Within PET-OMat-S (machine-learned potential), V6Te3Se in Amm2, no. 38 (remark: doubtful: it includes the strain energy of another functional's geometry) is found to have a mixing energy relative to V3Te2 and V3Se2 in the I4/mmm structure of 1.082 meV/atom.